Relaxed structures from a DFT study of the reaction Si-O + HCl → Si-Cl + H-O of one molecule with one Si-O bond in amorphous SiOₓ with x = 1.5 (modelled as Si44O66)

They can include metastable forms, forms that only their symmetry keeps from distorting, and reference structures, such as a clean host or a free molecule. Many lattices were held, and may come from another functional. Learned potentials proposed many of the starting structures, and made any amorphous part.

A cell of the film with the gas or its products, at a minimum along the reaction's path (1 Cl, 1 H, 66 O and 44 Si atoms), relaxed in r2SCAN+rVV10:
112
Lattice="12.0841 -0.2065 0.1246 -0.2069 12.0452 -0.0414 0.1246 -0.0413 11.9298" pbc="T T T"
Si 6.676 8.299 0.153
O 4.61 4.864 0.329
Si 9.552 11.268 0.464
Si 4.124 3.354 0.646
Si 3.227 8.476 0.74
O 10.691 3.897 0.881
O 2.582 3.388 1.136
Si 8.797 8.313 1.066
Si 0.721 7.135 1.208
O 9.325 9.848 1.197
O 1.153 5.584 1.299
Cl 7.974 4.697 1.39
O 9.723 0.413 1.565
O 1.948 8.087 1.669
Si 5.223 8.738 1.83
O 5.064 2.872 1.88
Si 1.68 4.3 2.128
H 7.018 5.117 2.164
O 11.526 7.198 2.258
Si 10.874 3.342 2.429
O 5.6 10.21 2.428
O 0.411 3.384 2.571
O 8.945 7.693 2.558
Si 9.995 1.236 2.923
O 5.555 7.502 2.857
Si 10.274 7.118 3.299
O 3.6 11.73 3.326
Si 5.555 3.28 3.398
O 5.816 4.943 3.504
Si 5.094 11.149 3.621
O 8.604 1.542 3.693
O 6.311 0.325 3.9
O 10.905 0.3 3.892
Si 5.208 6.403 3.974
Si 10.197 4.949 4.075
Si 2.603 4.959 4.138
O 3.601 6.283 4.121
O 1.087 11.719 4.131
Si 7.088 1.733 4.232
Si 2.767 0.226 4.495
O 2.746 1.837 4.511
O 10.684 8.062 4.548
Si 3.727 3.092 4.868
Si 11.726 11.772 4.946
O 11.514 5.124 5.041
O 4.983 10.213 4.953
O 8.992 4.547 5.14
O 5.859 6.893 5.352
Si 0.849 5.01 5.597
O 11.221 10.393 5.595
Si 10.751 8.883 5.931
O 3.102 11.774 5.917
O 0.06 0.997 6.053
O 0.787 3.531 6.265
Si 4.333 10.786 6.345
O 10.321 2.662 6.429
O 4.064 3.155 6.471
Si 9.022 3.655 6.521
Si 7.187 2.216 6.558
O 1.114 6.103 6.742
O 7.896 10.465 6.779
Si 11.809 2.204 6.864
Si 6.199 7.178 6.898
O 7.65 7.875 6.992
O 11.832 8.176 6.952
O 5.508 11.665 7.047
Si 8.735 9.086 7.115
O 2.394 8.342 7.151
O 7.914 0.97 7.389
Si 1.013 7.55 7.42
O 6.304 5.746 7.617
O 5.037 8.049 7.629
Si 7.032 11.576 7.587
Si 5.135 2.84 7.671
Si 3.744 9.046 7.707
O 9.222 4.547 7.874
O 11.965 2.021 8.452
O 4.486 1.762 8.72
Si 5.816 4.744 8.797
O 0.911 7.245 9.004
O 10.914 10.421 9.131
O 3.495 9.549 9.228
O 6.971 11.29 9.17
Si 9.604 9.384 9.26
Si 8.735 4.739 9.416
O 7.182 4.297 9.599
Si 0.473 1.647 9.717
O 8.846 6.324 9.735
O 2.083 1.905 9.837
O 4.775 5.548 9.765
Si 3.635 1.482 10.074
O 1.212 10.616 10.116
Si 0.023 6.725 10.25
Si 11.879 11.211 10.191
Si 9.984 7.343 10.322
Si 7.826 10.464 10.267
O 9.674 3.875 10.419
Si 2.808 10.474 10.367
O 3.489 11.945 10.37
O 12.084 4.898 10.626
O 6.773 9.394 10.895
O 11.791 2.301 10.993
Si 11.088 3.74 11.215
O 4.309 2.337 11.287
Si 4.866 6.104 11.285
O 8.436 11.499 11.37
O 6.318 6.811 11.469
O 3.7 7.176 11.647
O 0.632 7.438 11.576
O 11.109 11.159 11.633
O 3.051 9.763 11.791
O 9.842 7.424 11.96

A cell of the film after the reaction (1 Cl, 1 H, 66 O and 44 Si atoms), relaxed in r2SCAN+rVV10:
112
Lattice="12.0841 -0.2065 0.1246 -0.2069 12.0452 -0.0414 0.1246 -0.0413 11.9298" pbc="T T T"
Si 6.681 8.185 0.149
O 4.585 4.795 0.36
Si 4.073 3.261 0.506
Si 9.389 11.257 0.495
Si 3.281 8.47 0.715
O 10.566 3.888 0.842
Si 8.805 8.237 1.025
O 2.563 3.326 1.083
Si 0.745 7.143 1.114
O 1.19 5.592 1.165
O 9.295 9.784 1.154
O 9.448 0.355 1.641
O 5.02 2.466 1.561
O 1.952 8.115 1.582
Si 5.255 8.665 1.856
Si 1.689 4.317 2.031
Cl 7.252 4.191 2.224
O 11.569 7.178 2.204
Si 10.846 3.303 2.363
O 5.615 10.166 2.377
O 0.393 3.43 2.467
O 8.979 7.596 2.506
Si 10.024 1.167 2.912
Si 5.8 2.837 2.964
O 5.589 7.568 3.022
Si 10.325 7.066 3.251
O 3.85 11.913 3.308
Si 5.186 11.044 3.639
O 11.077 0.208 3.694
O 8.779 1.463 3.91
Si 10.232 4.9 4.03
Si 2.681 5.005 4.026
O 1.272 11.818 4.047
O 6.649 -0.087 4.092
O 3.533 6.425 4.14
Si 7.186 1.446 4.242
O 2.924 1.982 4.332
Si 5.11 6.745 4.32
Si 2.934 0.376 4.421
O 5.87 5.313 4.505
H 6.839 5.277 4.496
O 10.687 8.001 4.521
Si 3.998 3.221 4.557
Si 11.869 11.749 4.812
O 4.799 10.115 4.912
O 11.579 5.008 4.958
O 8.995 4.593 5.102
O 11.407 10.336 5.432
Si 0.923 4.918 5.523
O 5.46 7.579 5.647
O 0.057 0.979 5.933
Si 10.852 8.875 5.866
O 3.189 11.928 5.875
O 4.294 3.243 6.171
O 10.342 2.673 6.301
O 0.833 3.476 6.268
Si 4.297 10.803 6.316
Si 9.034 3.639 6.449
Si 7.203 2.19 6.526
O 1.173 6.063 6.623
O 8.04 10.538 6.745
Si 11.8 2.166 6.781
O 11.946 8.168 6.873
O 5.574 11.592 6.941
Si 6.123 7.461 7.111
O 7.658 7.982 7.066
O 2.523 8.223 7.138
Si 8.826 9.136 7.105
Si 1.095 7.488 7.344
O 7.898 0.988 7.45
Si 5.155 2.89 7.511
O 6.176 5.929 7.607
Si 7.066 11.556 7.556
O 9.23 4.526 7.804
Si 3.706 9.129 7.788
O 5.119 8.328 8.056
O 11.818 1.933 8.371
O 4.378 1.811 8.486
Si 5.763 4.799 8.706
O 0.921 7.16 8.918
O 6.925 11.18 9.12
O 3.184 9.663 9.207
O 10.948 10.404 9.235
Si 8.708 4.749 9.329
Si 9.62 9.393 9.273
O 7.148 4.334 9.466
Si 0.381 1.656 9.648
O 1.99 1.924 9.635
O 8.84 6.334 9.642
O 4.735 5.481 9.776
Si 3.55 1.539 9.86
Si 0.015 6.724 10.179
O 3.644 -0.013 10.326
Si 9.98 7.332 10.264
Si 7.76 10.381 10.252
Si 11.812 11.277 10.314
O 9.607 3.886 10.365
Si 2.744 10.574 10.452
O 1.136 10.73 10.471
O 12.021 4.911 10.615
O 11.744 2.341 10.928
O 6.747 9.264 10.871
O 4.202 2.465 11.015
Si 11.009 3.759 11.178
Si 4.864 6.026 11.298
O 8.273 11.429 11.392
O 6.342 6.681 11.49
O 0.633 7.464 11.489
O 3.741 7.157 11.631
O 10.951 11.322 11.695
O 3.207 9.807 11.796
O 9.845 7.35 11.909

A cell of the film after the reaction (1 Cl, 1 H, 66 O and 44 Si atoms), relaxed in r2SCAN+rVV10:
112
Lattice="12.1691 0.0529 -0.1121 0.053 12.0625 -0.1557 -0.1116 -0.1557 11.8774" pbc="T T T"
Si 7.724 4.617 -0.102
O 2.397 8.601 -0.112
O 0.748 0.725 0.161
O 2.806 11.142 0.328
O 3.165 1.658 0.658
Si 1.834 7.325 0.692
O 5.619 7.41 0.66
O 8.661 10.852 0.829
O 0.242 7.445 0.928
Si 2.122 0.483 1.015
Si 10.967 6.755 0.997
O 6.945 0.912 1.203
O 7.777 4.963 1.477
O 1.118 4.588 1.696
O 9.885 7.717 1.725
H 2.009 4.226 1.802
Si 7.98 11.943 1.812
O 11.019 5.553 2.121
O 2.544 7.248 2.143
Si 5.703 7.292 2.289
O 1.86 0.444 2.616
O 9.106 0.699 2.698
Cl 3.853 4.494 2.818
Si 7.411 5.754 2.864
O 5.871 8.799 2.899
O 7.101 11.123 2.872
Si 0.216 5.029 2.967
Si 3.702 6.572 3.031
Si 9.153 7.396 3.181
O 8.433 8.847 3.368
Si 7.075 9.663 3.545
O 10.903 2.354 3.617
O 0.783 6.292 3.854
Si 9.891 1.158 4.013
O 6.92 4.623 3.984
Si 1.771 0.911 4.186
O 1.344 2.483 4.248
Si 12.086 3.307 4.187
O 10.853 12.006 4.458
O 3.522 6.805 4.616
O 3.234 0.843 4.885
O 5.112 2.721 4.986
O 8.811 1.701 5.083
O 6.902 9.867 5.119
Si 0.434 7.127 5.215
Si 10.281 7.11 5.224
O 0.94 8.693 5.186
Si 6.112 3.993 5.266
Si 0.121 11.936 5.378
O 5.649 0.134 5.493
Si 4.575 1.329 5.646
O 11.796 3.736 5.719
O 9.878 5.593 5.758
O 5.264 5.218 5.921
Si 4.299 6.529 6.035
O 9.612 8.232 6.225
Si 6.294 10.926 6.185
O 7.165 3.364 6.327
O 5.186 7.855 6.344
Si 0.665 9.879 6.289
Si 8.437 2.378 6.506
O 1.184 6.4 6.455
Si 10.644 4.444 6.608
O 11.974 0.86 6.77
O 9.616 3.305 7.078
O 11.686 9.454 7.238
O 1.999 10.176 7.18
O 4.356 1.419 7.264
Si 5.12 9.218 7.311
O 9.343 10.695 7.278
Si 10.085 9.241 7.421
Si 2.462 6.472 7.473
O 8.226 1.177 7.564
Si 8.012 11.631 7.592
O 11.363 5.069 7.902
O 3.036 3.451 8.077
Si 2.973 9.381 8.224
O 1.968 1.03 8.289
Si 0.36 1.164 8.362
Si 3.32 1.898 8.406
O 2.387 7.857 8.358
O 12.091 2.692 8.727
Si 2.346 4.703 8.914
Si 0.075 4.23 9.144
O 7.794 8.099 9.106
Si 6.292 8.713 9.233
O 11.961 0.202 9.367
Si 9.389 8.253 9.416
O 9.994 6.788 9.736
O 2.941 10.029 9.72
Si 7.442 11.358 9.841
O 3.844 1.72 9.927
O 5.381 7.59 9.971
O 6.375 10.107 10.087
O 11.563 4.728 10.432
O 6.652 0.669 10.457
Si 12.025 11.736 10.736
O 9.594 9.175 10.756
Si 3.396 5.172 10.923
Si 10.299 5.656 10.868
O 0.568 10.222 10.86
O 6.565 5.413 10.993
O 9.038 4.665 11.063
Si 5.33 6.461 11.129
Si 2.14 9.904 11.128
Si 9.181 10.691 11.213
O 10.508 11.622 11.243
Si 4.105 2.158 11.484
O 7.221 2.918 11.618
O 3.853 3.758 11.62
O 2.147 5.893 11.686
Si 6.343 1.575 11.767

A cell of the film with the gas or its products, at a minimum along the reaction's path (1 Cl, 1 H, 66 O and 44 Si atoms), relaxed in r2SCAN+rVV10:
112
Lattice="12.1691 0.0529 -0.1121 0.053 12.0625 -0.1557 -0.1116 -0.1557 11.8774" pbc="T T T"
Si 7.696 4.583 -0.037
O 2.273 6.063 0.096
O 0.672 0.632 0.197
O 2.777 11.096 0.315
O 3.078 1.603 0.589
Si 1.863 7.526 0.678
O 5.552 7.319 0.766
O 0.253 7.717 0.759
O 8.738 11.039 0.825
Si 2.075 0.427 1.014
Si 11.275 6.646 0.987
O 6.808 0.929 1.237
O 7.742 4.859 1.559
O 12.098 5.359 1.582
Si 7.86 11.95 1.823
O 10.196 7.166 2.074
O 2.48 7.696 2.173
Cl 4.807 3.46 2.29
Si 5.495 7.045 2.382
O 1.857 0.419 2.625
O 6.934 10.919 2.649
H 5.81 2.792 2.73
O 8.846 0.75 2.863
O 2.389 5.169 2.875
Si 7.326 5.642 2.941
Si 3.299 6.546 3.017
O 8.349 8.7 3.026
Si 0.754 5.16 3.08
O 5.729 8.534 3.073
Si 9.085 7.253 3.273
Si 6.996 9.494 3.412
O 10.811 2.513 3.456
O 0.464 6.534 3.909
Si 9.82 1.328 3.999
Si 12.062 3.384 4.076
O 6.987 4.515 4.11
Si 1.748 0.875 4.2
O 1.225 2.415 4.287
O 10.765 0.123 4.563
O 3.436 6.861 4.606
O 3.22 0.88 4.892
O 5.211 2.638 5.048
O 7.046 9.85 4.983
O 8.839 1.929 5.134
Si 0.243 7.253 5.34
O 0.769 8.8 5.255
Si 6.111 3.966 5.377
Si 10.093 7.184 5.4
Si -0.009 -0.059 5.542
O 5.597 0.023 5.484
O 11.608 3.883 5.553
Si 4.583 1.269 5.669
O 5.149 5.178 5.863
O 9.685 5.679 5.953
Si 4.233 6.527 5.991
Si 6.375 10.83 6.096
O 5.203 7.79 6.322
O 9.478 8.347 6.377
Si 0.564 9.975 6.369
O 7.136 3.441 6.516
O 1.119 6.478 6.463
Si 8.429 2.462 6.606
Si 10.574 4.508 6.632
O 11.893 0.969 6.743
O 1.966 10.274 7.149
O 9.621 3.35 7.215
O 4.389 1.443 7.276
Si 5.154 9.168 7.263
O 11.659 9.491 7.371
O 9.377 10.784 7.417
Si 2.418 6.535 7.456
O 8.186 1.193 7.567
Si 10.056 9.306 7.571
Si 7.979 11.648 7.593
O 11.413 5.117 7.858
O 1.958 1.181 8.096
Si 2.986 9.463 8.138
O 3.149 3.549 8.207
Si 0.364 1.241 8.306
O 2.386 7.947 8.301
Si 3.336 1.953 8.391
O 12.072 2.736 8.725
Si 2.33 4.796 8.946
Si 0.072 4.267 9.124
O 7.75 8.084 9.143
Si 6.236 8.675 9.259
O -0.077 0.183 9.431
Si 9.329 8.247 9.519
O 3.003 10.145 9.623
O 9.938 6.781 9.808
Si 7.358 11.341 9.829
O 3.778 1.611 9.904
O 5.354 7.571 10.055
O 6.296 10.092 10.075
O 11.526 4.722 10.401
O 6.595 0.646 10.481
O 0.606 10.199 10.745
Si 12.043 11.702 10.656
Si 10.296 5.649 10.926
O 9.474 9.135 10.889
Si 3.298 5.222 11.007
Si 2.189 9.93 11.013
O 10.492 11.579 11.02
O 6.534 5.389 11.07
O 9.029 4.678 11.183
Si 5.286 6.427 11.201
Si 9.138 10.712 11.182
Si 4.017 2.129 11.441
O 3.682 3.715 11.499
O 2.4 8.427 11.531
O 7.194 2.89 11.619
Si 6.258 1.58 11.762

A cell of the film with the gas or its products, at a minimum along the reaction's path (1 Cl, 1 H, 66 O and 44 Si atoms), relaxed in r2SCAN+rVV10:
112
Lattice="12.1691 0.0529 -0.1121 0.053 12.0625 -0.1557 -0.1116 -0.1557 11.8774" pbc="T T T"
Si 7.698 4.581 -0.041
O 2.293 6.065 0.103
O 0.684 0.637 0.203
O 2.799 11.112 0.307
O 3.082 1.626 0.634
Si 1.866 7.528 0.672
O 0.256 7.712 0.739
O 5.551 7.312 0.765
O 8.749 11.011 0.833
Si 2.084 0.43 1.025
Si 11.277 6.645 0.978
O 6.823 0.898 1.199
O 7.746 4.864 1.552
O 12.108 5.362 1.578
Si 7.869 11.944 1.815
O 10.208 7.168 2.071
O 2.461 7.698 2.177
Cl 4.848 3.555 2.31
H 3.6 3.945 2.387
Si 5.506 7.048 2.382
O 1.858 0.4 2.635
O 6.946 10.924 2.657
O 8.865 0.75 2.839
O 2.405 5.162 2.863
Si 7.332 5.634 2.941
Si 3.306 6.574 3.02
O 8.356 8.7 3.027
Si 0.753 5.155 3.078
O 5.737 8.539 3.066
Si 9.089 7.251 3.266
Si 7.004 9.498 3.413
O 10.834 2.497 3.456
O 0.499 6.528 3.911
Si 9.828 1.316 3.988
Si 12.079 3.37 4.077
O 7.012 4.517 4.115
Si 1.751 0.863 4.209
O 1.256 2.418 4.269
O 10.766 0.106 4.556
O 3.423 6.859 4.612
O 3.215 0.849 4.913
O 7.048 9.845 4.986
O 8.85 1.917 5.123
O 5.165 2.648 5.07
O 0.782 8.799 5.248
Si 0.257 7.252 5.338
Si 6.107 3.952 5.354
Si 10.105 7.179 5.385
Si -0.015 -0.065 5.545
O 5.611 0.031 5.49
O 11.631 3.871 5.554
Si 4.58 1.263 5.681
O 5.161 5.184 5.839
O 9.706 5.67 5.931
Si 4.243 6.524 5.989
Si 6.383 10.833 6.097
O 5.203 7.797 6.312
O 9.488 8.336 6.368
Si 0.571 9.97 6.367
O 7.131 3.416 6.495
O 1.125 6.48 6.468
Si 8.431 2.453 6.59
Si 10.583 4.499 6.622
O 11.873 0.959 6.747
O 9.62 3.349 7.197
O 1.971 10.267 7.151
O 4.386 1.413 7.295
Si 5.158 9.17 7.26
O 11.668 9.475 7.365
O 9.389 10.773 7.412
Si 2.429 6.528 7.455
O 8.206 1.185 7.559
Si 10.063 9.294 7.564
Si 7.994 11.643 7.591
O 11.414 5.112 7.852
O 1.943 1.185 8.078
Si 2.995 9.457 8.138
O 3.165 3.533 8.229
Si 0.353 1.237 8.305
O 2.4 7.939 8.303
Si 3.33 1.932 8.402
O 12.059 2.731 8.725
Si 2.335 4.786 8.942
Si 0.073 4.262 9.119
O 7.751 8.081 9.134
Si 6.241 8.678 9.256
O -0.074 0.182 9.438
Si 9.33 8.242 9.511
O 3.012 10.142 9.622
O 9.931 6.773 9.808
Si 7.365 11.35 9.826
O 3.737 1.571 9.923
O 5.357 7.577 10.056
O 6.308 10.096 10.072
O 11.534 4.725 10.398
O 6.589 0.661 10.45
Si 12.05 11.704 10.665
O 0.619 10.203 10.755
Si 10.295 5.641 10.921
O 9.478 9.137 10.874
Si 3.306 5.221 10.997
Si 2.204 9.937 11.015
O 10.501 11.577 11.033
O 6.55 5.397 11.061
O 9.037 4.66 11.18
Si 5.295 6.426 11.197
Si 9.143 10.712 11.186
Si 4.011 2.119 11.447
O 3.675 3.705 11.472
O 2.414 8.436 11.54
O 7.18 2.892 11.617
Si 6.258 1.572 11.753

A cell of the film with the gas or its products, at a minimum along the reaction's path (1 Cl, 1 H, 66 O and 44 Si atoms), relaxed in r2SCAN+rVV10:
112
Lattice="12.1691 0.0529 -0.1121 0.053 12.0625 -0.1557 -0.1116 -0.1557 11.8774" pbc="T T T"
Si 6.458 1.832 -0.061
O 2.32 6.113 -0.043
O 0.732 0.74 0.195
O 2.85 11.232 0.287
Si 1.949 7.556 0.597
O 0.345 7.755 0.6
O 5.546 7.123 0.718
O 8.396 10.859 0.7
O 3.137 1.715 0.882
Si 11.326 6.759 0.894
Si 2.094 0.498 1.079
O 7.953 5.244 1.179
O 6.957 1.072 1.283
O 12.072 5.46 1.569
Si 7.841 11.914 1.782
O 10.371 7.525 1.951
O 2.538 7.649 2.108
Si 5.587 6.97 2.35
O 1.753 0.358 2.667
O 9.07 0.491 2.688
Si 7.678 5.865 2.664
O 6.834 11.048 2.7
O 2.415 5.14 2.808
O 5.846 8.506 2.935
Si 0.777 5.142 3.026
Si 3.341 6.51 2.977
O 8.46 9.005 3.025
Si 9.224 7.557 3.117
O 10.973 2.295 3.344
Cl 5.433 3.405 3.26
Si 6.986 9.578 3.375
H 7.793 3.815 3.598
O 8.095 4.719 3.764
Si 9.867 1.213 3.875
Si 12.099 3.311 4.002
O 0.52 6.457 3.954
Si 1.58 0.776 4.246
O 1.288 2.384 4.366
O 3.381 6.89 4.562
O 10.615 0.073 4.762
O 8.747 1.976 4.76
O 6.912 9.852 4.958
O 2.935 0.43 5.081
Si 5.43 3.604 5.316
Si 0.277 7.244 5.342
Si 10.132 7.306 5.288
O 0.856 8.775 5.263
O 11.466 3.856 5.396
Si 12.116 12.012 5.368
O 5.431 0.007 5.673
O 4.351 2.504 5.743
O 4.996 5.101 5.702
O 9.703 5.834 5.862
Si 4.152 6.489 5.94
Si 4.15 0.925 6.019
O 6.832 3.216 5.991
Si 6.292 10.773 6.141
Si 8.244 2.46 6.219
O 9.474 8.475 6.234
O 5.182 7.682 6.334
Si 0.589 9.934 6.383
Si 10.437 4.532 6.458
O 1.058 6.458 6.535
O 11.938 0.874 6.894
O 9.302 3.469 6.878
O 8.111 1.208 7.221
O 1.968 10.196 7.207
Si 5.134 9.074 7.261
O 9.384 10.864 7.339
O 11.647 9.471 7.359
Si 2.397 6.438 7.48
Si 10.028 9.37 7.482
Si 7.972 11.707 7.495
O 3.912 0.807 7.623
O 11.279 4.973 7.756
O 3.006 3.229 8.242
Si 2.997 9.371 8.172
O 2.423 7.836 8.37
Si 0.08 1.137 8.56
Si 3.104 1.677 8.725
O 1.655 1.003 8.848
O 11.76 2.676 8.8
Si 2.277 4.579 8.909
Si -0.03 4.192 9.036
O 7.748 8.021 9.118
Si 6.279 8.717 9.232
Si 9.329 8.291 9.414
O 11.542 0.203 9.514
O 3.051 10.14 9.613
O 10.071 6.887 9.679
Si 7.463 11.486 9.771
O 6.439 10.186 9.93
O 5.347 7.727 10.115
O 3.771 1.608 10.185
O 11.634 4.856 10.331
O 6.641 0.721 10.535
O 9.08 4.727 10.819
O 6.546 5.43 10.757
Si 10.352 5.737 10.797
O 9.476 9.165 10.786
O 0.671 10.296 10.767
Si 11.967 11.708 10.839
Si 3.328 5.164 10.944
Si 2.255 10.023 11.022
Si 5.291 6.425 11.073
Si 9.141 10.705 11.208
O 10.548 11.441 11.544
O 7.233 3.012 11.589
Si 7.657 4.56 11.552
O 2.509 8.537 11.565
Si 4.069 2.191 11.68
O 3.806 3.795 11.72

A cell of the film after the reaction (1 Cl, 1 H, 66 O and 44 Si atoms), relaxed in r2SCAN+rVV10:
112
Lattice="12.1691 0.0529 -0.1121 0.053 12.0625 -0.1557 -0.1116 -0.1557 11.8774" pbc="T T T"
Si 6.424 1.801 -0.079
Si 7.75 4.673 -0.118
O 2.339 6.126 -0.029
O 0.718 0.724 0.202
O 2.857 11.238 0.261
Si 1.964 7.574 0.601
O 0.359 7.768 0.6
O 5.441 7.294 0.708
O 8.406 10.841 0.714
O 3.111 1.719 0.884
Si 11.355 6.763 0.897
Si 2.087 0.485 1.076
O 6.927 1.033 1.252
O 7.872 4.999 1.46
O 12.096 5.462 1.575
Si 7.866 11.933 1.771
O 10.374 7.521 1.936
O 2.526 7.675 2.122
Si 5.553 7.096 2.328
O 9.11 0.551 2.61
O 1.766 0.318 2.666
O 2.446 5.157 2.791
Si 7.553 5.94 2.762
O 6.896 11.102 2.754
O 5.826 8.612 2.949
Si 0.814 5.134 3.021
Si 3.347 6.539 2.982
O 8.472 9.015 3.023
Si 9.222 7.561 3.091
Cl 5.443 3.409 3.206
O 11.019 2.306 3.328
Si 7.016 9.621 3.398
Si 9.905 1.216 3.83
O 0.539 6.437 3.957
Si -0.008 3.236 4.107
Si 1.618 0.747 4.245
O 7.558 5.091 4.17
O 1.344 2.36 4.345
O 3.384 6.875 4.576
O 10.652 0.036 4.671
O 8.809 1.948 4.756
H 8.288 5.281 4.793
O 6.972 9.856 4.986
O 2.97 0.409 5.082
Si 5.498 3.604 5.251
Si 0.307 7.22 5.346
Si 10.162 7.277 5.254
O 0.861 8.755 5.254
Si 12.122 11.987 5.335
O 11.545 3.801 5.417
O 5.466 0.012 5.668
O 4.389 2.513 5.683
O 5.022 5.079 5.703
O 9.724 5.728 5.693
Si 4.186 6.462 5.937
Si 4.19 0.947 5.997
O 6.849 3.142 6.001
Si 6.308 10.778 6.147
Si 8.272 2.411 6.201
O 5.205 7.674 6.314
O 9.48 8.352 6.283
Si 10.48 4.481 6.431
Si 0.588 9.915 6.372
O 1.087 6.442 6.537
O 9.318 3.455 6.849
O 11.881 0.839 6.861
O 8.191 1.162 7.214
Si 5.136 9.071 7.232
O 1.962 10.186 7.198
O 11.651 9.427 7.341
O 9.376 10.78 7.33
Si 2.43 6.431 7.481
Si 10.037 9.298 7.497
Si 7.995 11.674 7.502
O 3.95 0.844 7.606
O 11.259 5.017 7.73
O 2.986 3.24 8.249
Si 3.007 9.368 8.152
O 2.44 7.833 8.362
Si 0.071 1.139 8.509
Si 3.095 1.679 8.697
O 11.779 2.698 8.7
O 1.65 0.983 8.751
Si 2.273 4.593 8.92
Si -0.045 4.215 9.01
O 7.74 8.019 9.073
Si 6.27 8.706 9.203
Si 9.312 8.245 9.43
O 11.541 0.248 9.509
O 3.078 10.137 9.592
O 9.983 6.809 9.718
Si 7.46 11.462 9.771
O 6.432 10.163 9.929
O 5.354 7.677 10.057
O 3.706 1.589 10.181
O 11.571 4.801 10.315
O 6.631 0.706 10.508
O 0.688 10.312 10.714
O 9.447 9.122 10.8
Si 11.968 11.709 10.817
Si 10.336 5.705 10.859
Si 3.339 5.163 10.956
O 6.6 5.496 10.993
Si 2.268 10.03 10.994
O 9.08 4.708 11.074
Si 5.29 6.456 11.114
Si 9.134 10.672 11.211
O 10.553 11.399 11.511
O 7.18 2.993 11.589
O 2.512 8.547 11.552
Si 4.041 2.172 11.669
O 3.806 3.781 11.708

A cell of the film with the gas or its products, at a minimum along the reaction's path (1 Cl, 1 H, 66 O and 44 Si atoms), relaxed in r2SCAN+rVV10:
112
Lattice="12.0841 -0.2065 0.1246 -0.2069 12.0452 -0.0414 0.1246 -0.0413 11.9298" pbc="T T T"
Si 6.711 8.282 0.233
O 4.556 4.819 0.312
Si 9.535 11.236 0.511
Si 4.137 3.304 0.672
Si 3.264 8.487 0.771
O 10.558 3.939 0.854
Si 8.824 8.325 1.138
O 2.619 3.306 1.233
Si 0.772 7.1 1.208
O 1.234 5.554 1.258
O 9.356 9.851 1.321
O 9.678 0.428 1.557
O 1.983 8.064 1.682
O 5.155 2.861 1.86
Si 5.244 8.772 1.873
Si 1.678 4.269 2.14
O 11.581 7.12 2.284
Si 10.812 3.357 2.377
O 0.35 3.401 2.494
O 5.644 10.237 2.473
O 8.998 7.646 2.601
Si 9.981 1.254 2.906
O 5.562 7.532 2.889
Si 10.338 7.099 3.341
Si 5.614 3.3 3.383
O 3.616 11.714 3.355
O 5.871 4.941 3.495
O 8.624 1.52 3.743
Si 5.115 11.159 3.668
O 10.967 0.364 3.836
O 6.31 0.347 3.963
Si 5.238 6.379 3.955
Si 10.167 4.92 4.061
O 3.622 6.245 4.081
Si 2.616 4.934 4.157
O 1.102 11.706 4.151
Si 7.107 1.746 4.281
Si 2.781 0.216 4.517
O 2.761 1.828 4.516
O 10.774 8.056 4.573
Si 3.772 3.072 4.847
O 11.536 4.914 4.944
Si 11.736 11.821 4.923
O 5 10.217 4.995
O 8.982 4.528 5.144
O 5.849 6.872 5.352
Si 0.84 5.017 5.6
O 11.143 10.471 5.556
Si 10.746 8.947 5.921
O 3.099 11.764 5.944
O 0.09 1.06 6.019
O 4.11 3.113 6.449
O 0.8 3.598 6.431
Si 4.33 10.779 6.382
O 10.33 2.673 6.482
Si 9.025 3.665 6.544
Si 7.195 2.222 6.615
O 0.906 6.215 6.654
O 7.875 10.477 6.806
Si 11.812 2.214 6.913
Si 6.204 7.164 6.887
O 7.65 7.88 6.971
O 11.839 8.348 6.99
O 2.402 8.302 7.14
Si 8.723 9.096 7.103
O 5.489 11.667 7.099
Si 0.965 7.62 7.414
O 7.901 0.968 7.457
O 6.349 5.731 7.6
O 5.042 8.025 7.63
Si 7.012 11.574 7.636
Si 5.133 2.855 7.702
Si 3.742 9.011 7.718
O 9.247 4.619 7.851
H 1.774 4.022 7.992
O 11.979 1.97 8.492
O 4.473 1.773 8.74
Cl 2.593 4.639 8.785
Si 5.858 4.758 8.803
O 0.85 7.291 8.99
O 3.461 9.488 9.242
O 10.907 10.411 9.16
O 6.948 11.249 9.214
Si 9.603 9.366 9.251
Si 8.757 4.737 9.399
O 7.221 4.256 9.573
Si 0.457 1.608 9.781
O 4.955 5.66 9.813
O 8.849 6.304 9.798
O 2.069 1.792 9.898
Si 3.642 1.438 10.092
O 1.209 10.612 10.15
Si 11.863 11.184 10.237
Si 0.011 6.746 10.261
Si 7.816 10.396 10.279
O 3.535 11.893 10.342
O 9.686 3.814 10.351
Si 9.977 7.352 10.355
Si 2.81 10.445 10.375
O 12.039 4.92 10.641
O 6.799 9.274 10.882
O 11.809 2.318 11.039
Si 11.061 3.744 11.207
O 4.302 2.274 11.324
Si 4.945 6.098 11.364
O 8.404 11.397 11.423
O 0.661 7.43 11.584
O 6.409 6.725 11.693
O 3.794 7.198 11.688
O 11.087 11.111 11.676
O 3.055 9.756 11.809
O 9.849 7.462 11.993
